Calculations on NiCoSc2 [P4/mmm, No. 123] with r2SCAN meta-GGA yield an elastic shear modulus of 59.8 GPa, an E of 152 GPa, a Poisson's ratio ν of 0.27, a crystal density of 5.53 g/cm³, a bulk modulus −V(∂P/∂V) of 109 GPa and a universal elastic anisotropy index of 0.02.